DFT results

Task: estimate the r2SCAN result for the hexagonal KZnP (11-20) surface (P63/mmc) (film thickness 6.1 Å).
Answer: ionization potential 4.08 eV

Q: What does BEEF-vdW give for tetragonal CaYSe2F (P4/nmm) (remark: doubtful: it includes the strain energy of another functional's geometry)?
A: The heat of formation is -2.51 eV atom⁻¹.

Q: What does r2SCAN+D3(BJ) give for a Hg(Ga) center (site 2 of 3) in monoclinic In3Ga3SeTe5 (Cm) (1 of 9 replaced)?
A: The calculated largest energy gap near the Fermi level is 0.746 eV and the calculated energy gap between occupied and unoccupied states is 0.000 eV.

Task: estimate the r2SCAN+D4+SOC result for tetragonal Sr2SbBr (I41/amd).
Answer: volume 36.0 Å3/atom

Q: What does MS-B86bl give for the (0001) surface of FeCu2Al4 (R-3m) (6.6 Å film)?
A: The calculated energy gap is 0.00 eV.

Q: What does PBEsol give for the trigonal Zr3NbAl2C2 (11-20) surface (P3m1) (film thickness 4.8 Å)?
A: The work function Φ is 3.56 eV.

Q: What does rMS-RPBEl give for a V(As)× center in a sheet of As2Te3 (supercell of 35 atoms)?
A: The work function Φ is 4.92 eV.

Task: estimate the r2SCAN+SOC result for a neutral Pt vacancy in BaPtIn5 (P4/mmm) (28-atom cell).
Answer: D(E) averaged from about 0.4 eV below to about 0.4 eV above EF 0.387 states/eV per atom

Q: What does PET-MAD-S 1.6 (machine-learned potential) give for a Cd(Pb)× center (site 4 of 4) in monoclinic Pb4CdSe2Te3 (Cm) (30-atom cell, chemical potentials of the pure elements)?
A: The E_form is 0.27 eV.

Q: What does HSE06 give for the orthorhombic TiPt2 (010) surface (Immm) (film thickness 7.5 Å)?
A: The work function Φ is 4.57 eV.

Q: What does r2SCAN give for rhombohedral KInF3 (R-3)?
A: The heat of formation is -2.71 eV atom⁻¹.

Task: estimate the HSE06 result for tetragonal BaLaTe2 (P4/mmm).
Answer: D(E) averaged from about 0.4 eV below to about 0.4 eV above EF 0.379 states/eV per atom

Task: estimate the r2SCAN result for orthorhombic BaAgCuSe2 (Cmme).
Answer: volume 24.5 Å3/atom

Task: estimate the PBEsol result for the orthorhombic LuInO3 (001) surface (Pnma) (film thickness 10.8 Å).
Answer: electron affinity χ 4.27 eV

Task: estimate the PBEsol result for tetragonal Ru3Ta3Ni2 (P4mm).
Answer: D(E) averaged from about 0.4 eV below to about 0.4 eV above EF 1.050 states/eV per atom

Q: What does optPBE-vdW give for a Ru(Ni)× center in tetragonal BaNiRuGe2 (I-4m2) (supercell of 25 atoms)?
A: The D(E) averaged from about 0.4 eV below to about 0.4 eV above EF is 0.427 states/eV per atom.

Task: estimate the PET-MAD-S 1.6 (machine-learned potential) result for a Sn(i)× center in rhombohedral YNbNi2Sn2 (R3m) (24-atom cell, chemical potentials of the pure elements).
Answer: E_form 2.22 eV

Task: estimate the r2SCAN result for trigonal In3PSb2 (P-3m1).
Answer: D(E) averaged from about 0.4 eV below to about 0.4 eV above EF 0.459 states/eV per atom

Task: estimate the r2SCAN+rVV10 result for a Si(Sb) center in trigonal SrMn2Sb2 (P-3m1) (1 of 12 replaced) (remark: doubtful).
Answer: total magnetic moment per cell 0.111 μ_B and maximum local spin moment 4.246 μ_B

Task: estimate the r2SCAN result for the rhombohedral Cr2RhN (11-20) surface (R3m) (film thickness 8.0 Å).
Answer: γ_surf 2.67 J m⁻²

Q: What does HSE06 give for a Sc(Zr) center in rhombohedral Ti2ZrMoC4 (R3m) (1 of 4 replaced)?
A: The substitution energy E_sub is 0.25 eV.

Q: What does r2SCAN give for a V(S)× center (next to 1 Ga, 1 Mg and 2 Y) in orthorhombic MgYGaS4 (Imma) (supercell of 28 atoms)?
A: The strong-absorption onset (α = 10 μm⁻¹) is 2.831 eV, the reflectance at 589 nm is 19.74 %, the n at 589 nm is 2.582, the imaginary part of the refractive index at 589 nm is 0.192, the n at 193 nm is 2.387 and the imaginary part of the refractive index at 193 nm is 1.401.

Task: estimate the PBEsol result for the (11-20) surface of Pb3Sn2Se4Te (R3m) (8.6 Å film).
Answer: electron affinity χ 3.84 eV

Q: What does MS-B86bl give for the tetragonal La2Rh2In (100) surface (P4/mbm) (film thickness 11.4 Å)?
A: The work function Φ is 2.26 eV.

Q: What does PET-OMAD-S (machine-learned potential) give for orthorhombic Sr6Zn5Al (Cmmm)?
A: The heat of formation is -0.15 eV atom⁻¹.

Task: estimate the PBEsol result for a Sb(Si) center (4-fold site) in orthorhombic MgLa2Zn4Si3 (C222) (1 of 9 replaced).
Answer: lattice constant a 5.949 angstrom, lattice constant b 5.960 angstrom, lattice constant c 10.76 angstrom, mean dopant-site bond length (CN = 4) 2.773 angstrom and volumetric strain based on volume per atom 2.184 %

Q: What does r2SCAN give for the monoclinic Mg3ZnAl (110) surface (C2/m) (film thickness 8.4 Å)?
A: The D(E) averaged from about 0.2 eV below to about 0.2 eV above EF is 0.436 states/eV per atom.

Task: estimate the PBEsol result for monoclinic Sc8P2As2BiSb3 (C2/m).
Answer: heat of formation -1.15 eV atom⁻¹

Q: What does r2SCAN give for Sb substituting for Bi (next to 6 Te) in GeBi4STe6 (P-3m1) (1 in 12) (remark: doubtful: it includes the strain energy of another functional's geometry)?
A: The substitution energy E_sub is 0.30 eV.

Task: estimate the HSE06 result for a V(As)× center (site 1 of 4) in trigonal ordered Zr0.75Ti0.25As (P3m1) (supercell of 32 atoms).
Answer: D(E) averaged from about 0.4 eV below to about 0.4 eV above EF 0.371 states/eV per atom

Q: What does r2SCAN-L give for Hf substituting for Ti in ZrTiCu (P4/nmm) (1 in 8)?
A: The D(E) averaged from about 0.4 eV below to about 0.4 eV above EF is 0.783 states/eV per atom.

Q: What does PET-MAD-S 1.6 (machine-learned potential) give for a neutral Sb-on-Pd antisite (site 1 of 3) in Sr2Pd4As3Sb (P-4m2) (30-atom cell, from the pure elements)?
A: The E_form is 1.69 eV.